Computed values

a-HfO2 (F coverage: 6.7 nm⁻²), reaction [C6H6N]H* + Ru(EtCp)2 → [C6H6N]Ru(EtCp)* + EtCpH (Ru(EtCp)2 = bis(ethylcyclopentadienyl)ruthenium) at a full inhibitor layer of aniline (bound by aniline → aniline*; 3.3 per nm²), 1.19 nm² supercell | r2SCAN+rVV10 (remark: a spectator ligand has slipped on or left its metal; one patch of a glass that a learned potential made; the slab has a lower form) | reacting H-C distance at the transition state: 2.08 Å | reacting Ru-N distance at the transition state: 2.52 Å | reacting N-H distance at the transition state: 1.55 Å | reacting Ru-C distance at the transition state (shortest of 5): 2.11 Å | reacting Ru-C distance at the transition state (longest of 5): 2.19 Å
clean (0001) surface of ruthenium, reaction Ru(tmm)(CO)3 → Ru(tmm)(CO)2* + CO* (Ru(tmm)(CO)3 = tricarbonyl(trimethylenemethane)ruthenium) at a full inhibitor layer of 1-hexene (bound by BuCHCH2 → C6H11* + ½ H2; 4.4 per nm²), less one molecule per cell,, 1.57 nm² supercell | r2SCAN+rVV10 (remark: other bonds change too; the inhibitors move aside, over an unknown barrier) | reacting Ru-C distance at the transition state (shorter of two): 2.06 Å | reacting Ru-C distance at the transition state (longer of two): 3.02 Å | reacting Ru-Ru distance at the transition state: 2.94 Å